Task: estimate the DFT-r2SCAN result for the hydrogen-tungsten pair (Hᵢ–W_Hf) in HZO in Pc (N↑ − N↓ equivalent to 1 μB at q = +2 and 2 μB at q = +1, higher-lying local minimum at q = +1) (remark: the pair isn't bound at some charges).
Answer: configuration coordinate displacement ΔQ for the +2/+1 transition 1.53 amu^½ Å and max. atomic displacement, +2/+1 0.11 angstrom

Q: What does DFT-r2SCAN give for Ag on Ti's site in tetragonal SrTiO3 in I4/mcm (net spin 2 μB at charge -1 and 1 μB at charge -2) (remark: depends on the cell's size; may include a distortion of the host itself)?
A: The configuration coordinate displacement ΔQ for the -1/-2 transition is 5.09 amu^½ Å and the max. atomic displacement, -1/-2 is 0.31 angstrom.

Q: What does DFT-r2SCAN give for Ag on Zn's site in zinc-blende ZnSe in F-43m (net spin 1 μB at charge 0 and 0 μB at charge -1)?
A: The configuration coordinate displacement ΔQ for the 0/-1 transition is 1.61 amu^½ Å and the max. atomic displacement, 0/-1 is 0.06 angstrom.

Task: estimate the DFT-HSE06 result for hafnium on the silicon site near the interface of o-Hf₀.₅Zr₀.₅O₂(100) on a-SiO₂ (2.1 Å from interface 2 in a-SiO₂, coordinated by 4 O) (remark: one site in one model; includes a wider rearrangement of the stack; involves a charge at which the stack's own anions bond to each other; not converged with the cell's size; its depth differs with its charge; this method missed its lab check; includes rebonding).
Answer: configuration coordinate displacement ΔQ for the +4/+2 transition 16.4 amu^½ Å

Task: estimate the DD-r2SCAN result for the vacancy-nitrogen pair (V_O–N_O) in cubic indium oxide (N↑ − N↓ equivalent to 0 μB at q = +3 and 1 μB at q = +2, higher-lying local minimum at q = +2) (remark: one charge is never the lowest (negative U); the pair isn't bound at some charges).
Answer: configuration coordinate displacement ΔQ for the +3/+2 transition 2.61 amu^½ Å and max. atomic displacement, +3/+2 0.14 angstrom

Q: What does DFT-HSE06 give for carbon replacing oxygen (C_O) in baddeleyite (zirconia) (4-coordinate O site, mean O–Zr bond length 2.21 Å, spin-only moments 1 μB (charge +1) and 0 μB (charge 0), charge +1 in a higher-lying local minimum) (remark: one charge is never the lowest (negative U))?
A: The configuration coordinate displacement ΔQ for the +1/0 transition is 2.77 amu^½ Å and the max. atomic displacement, +1/0 is 0.34 angstrom.

Q: What does DFT-HSE06 give for interstitial H near the interface of HfO2 on Si(001) (0.6 Å into the amorphous HfO2 from interface 2, the lower (001) face of Si against HfO2, bonded to 1 O at charge +1, bonded to 1 Si at charge -1) (remark: one site in one model; this method missed its lab check; includes rebonding)?
A: The configuration coordinate displacement ΔQ for the +1/-1 transition is 8.7 amu^½ Å.

Task: estimate the DD-r2SCAN result for the silicon-nitrogen pair (Si_Ga–N_O) in IGZO in P2/m (ordered cation arrangement, O site bonded to 2 Ga and 2 Zn at 2.03 Å on average, net magnetization 1 μB (q = +3), 0 μB (q = +2)) (remark: the pair isn't bound at some charges).
Answer: configuration coordinate displacement ΔQ for the +3/+2 transition 4.12 amu^½ Å and max. atomic displacement, +3/+2 0.39 angstrom

Q: What does DD-r2SCAN give for the vacancy-lanthanum pair (V_O–La_Al) in α-alumina (μ_tot(q = +3) = 1 μB, μ_tot(q = +2) = 0 μB)?
A: The configuration coordinate displacement ΔQ for the +3/+2 transition is 1.74 amu^½ Å and the max. atomic displacement, +3/+2 is 0.18 angstrom.

Q: What does DFT-HSE06 give for In on Al's site near the interface of Al2O3 on As-terminated In0.5Ga0.5As(001) (5.1 Å into the amorphous Al2O3 from interface 1, the upper As-terminated (001) face of In0.5Ga0.5As against Al2O3, at a site bonded to 5 O) (remark: one site in one model; one charge is only metastable; the glass itself may hold the carrier; includes a wider rearrangement of the stack; not converged with the cell's size; this method missed its lab check; includes rebonding)?
A: The configuration coordinate displacement ΔQ for the 0/-2 transition is 24.1 amu^½ Å.

Q: What does DFT-r2SCAN give for ruthenium replacing titanium (Ru_Ti) in rutile titanium dioxide in P4₂/mnm (μ_tot(q = -1) = 1 μB, μ_tot(q = -2) = 0 μB) (remark: depends on the cell's size)?
A: The configuration coordinate displacement ΔQ for the -1/-2 transition is 1.54 amu^½ Å and the max. atomic displacement, -1/-2 is 0.07 angstrom.

Q: What does DFT-r2SCAN give for C on Si's site next to a vacancy of O in alpha-quartz SiO2 in P3221 (net spin 0 μB at charge +2 and 1 μB at charge +1, in a metastable form at charge +2) (remark: one charge is never the lowest (negative U))?
A: The configuration coordinate displacement ΔQ for the +2/+1 transition is 3.63 amu^½ Å and the max. atomic displacement, +2/+1 is 0.62 angstrom.

Task: estimate the HISS result for the indium self-interstitial (Inᵢ) in cubic indium phosphide in F4̄3m (μ_tot(q = +2) = 1 μB, μ_tot(q = +1) = 0 μB).
Answer: configuration coordinate displacement ΔQ for the +2/+1 transition 1.64 amu^½ Å and max. atomic displacement, +2/+1 0.08 angstrom

Q: What does DFT-r2SCAN give for silicon replacing yttrium (Si_Y) in cubic yttrium oxide (6-coordinate Y site, mean Y–O bond length 2.28 Å, spin-only moments 0 μB (charge -1) and 1 μB (charge -2), charge -1 in a higher-lying local minimum) (remark: it has rearranged away from the named sites)?
A: The configuration coordinate displacement ΔQ for the -1/-2 transition is 2.43 amu^½ Å and the max. atomic displacement, -1/-2 is 0.15 angstrom.

Task: estimate the DFT-HSE06 result for a substitutional zinc dopant (Zn_C) in cubic diamond (carbon) (μ_tot(q = -1) = 1 μB, μ_tot(q = -2) = 0 μB).
Answer: configuration coordinate displacement ΔQ for the -1/-2 transition 0.59 amu^½ Å and max. atomic displacement, -1/-2 0.06 angstrom

Task: estimate the DFT-HSE06 result for interstitial O near the interfaces of the Hf₀.₅Zr₀.₅O₂/SiO₂/Si(001) structure (1.5 Å into the amorphous SiO2 from interface 2, the first interface of SiO2 with Hf0.5Zr0.5O2, bonded to 1 O + 1 Si at charge 0, bonded to 2 Si at charge -2) (remark: one site in one model; one charge is only metastable; the defect moves or rebonds away from this site; its depth differs with its charge; this method missed its lab check; includes rebonding).
Answer: configuration coordinate displacement ΔQ for the 0/-1 transition 6.1 amu^½ Å

Task: estimate the HSE06+D3(BJ) result for an O vacancy near the interface of amorphous Al2O3 on monolayer WSe2 (1.7 Å into the amorphous Al2O3 from interface 1, at a site bonded to 3 Al) (remark: one site in one model; a metastable level; not converged with the cell's size; a lower structure may be missing; this method missed its lab check; includes rebonding).
Answer: configuration coordinate displacement ΔQ for the +2/+1 transition 11.5 amu^½ Å

Task: estimate the DFT-HSE06 result for an O dangling bond with a single Ge back-bond near the GeO₂/Ge(110) interface (at a depth of 1.6 Å in amorphous GeO₂ from interface 1) (remark: one site in one model; one charge is only metastable; the defect moves or rebonds away from this site; a nearby site is lower; a lower state of another sort isn't counted; its rebonding leaves an atom further out short of a bond; this method missed its lab check; includes rebonding).
Answer: configuration coordinate displacement ΔQ for the +1/0 transition 24.9 amu^½ Å

Task: estimate the DFT-HSE06 result for an O vacancy near the o-HfO₂(100)/a-SiO₂ interface (at a depth of 0.6 Å in amorphous SiO₂ from interface 1, with 1 Hf and 1 Si nearest neighbors) (remark: one site in one model; this method missed its lab check; includes rebonding).
Answer: configuration coordinate displacement ΔQ for the +2/0 transition 18.1 amu^½ Å

Q: What does DD-r2SCAN give for copper replacing gallium (Cu_Ga) in zinc-blende gallium phosphide in F4̄3m (μ_tot(q = -1) = 1 μB, μ_tot(q = -2) = 0 μB)?
A: The configuration coordinate displacement ΔQ for the -1/-2 transition is 1.62 amu^½ Å and the max. atomic displacement, -1/-2 is 0.06 angstrom.

Task: estimate the DD-r2SCAN result for the fluorine-bismuth pair (Fᵢ–Bi_Si) in diamond cubic silicon in Fd3̄m (μ_tot(q = +2) = 0 μB, μ_tot(q = +1) = 1 μB) (remark: one charge is never the lowest (negative U); the pair isn't bound at some charges).
Answer: configuration coordinate displacement ΔQ for the +2/+1 transition 1.86 amu^½ Å and max. atomic displacement, +2/+1 0.22 angstrom

Q: What does DFT-HSE06 give for O interstitial near SiO₂/Si(001) with 1.5% biaxial tension (5.1 Å into amorphous SiO₂ from interface 2, bonded to 1 O + 1 Si at charge 0 and to 2 Si at charge -2) (remark: one site in one model; the defect moves or rebonds away from this site; not converged with the cell's size; its depth differs with its charge; this method missed its lab check; includes rebonding)?
A: The configuration coordinate displacement ΔQ for the -1/-2 transition is 19.6 amu^½ Å.

Q: What does DFT-r2SCAN give for the vacancy-beryllium pair (V_As–Be_Ga) in zinc-blende gallium arsenide (μ_tot(q = +2) = 0 μB, μ_tot(q = +1) = 1 μB) (remark: one charge is never the lowest (negative U))?
A: The configuration coordinate displacement ΔQ for the +2/+1 transition is 5.11 amu^½ Å and the max. atomic displacement, +2/+1 is 0.34 angstrom.

Q: What does DFT-HSE06 give for the chlorine-carbon pair (Cl_C–C_Si) in 4H-silicon carbide (hk configuration, C(h) and Si(k) sites, total magnetic moment 1 μ_B for q = 0 and 0 μ_B for q = -1) (remark: the same atoms are lower as another defect; depends on the cell's size)?
A: The configuration coordinate displacement ΔQ for the 0/-1 transition is 1.04 amu^½ Å and the max. atomic displacement, 0/-1 is 0.14 angstrom.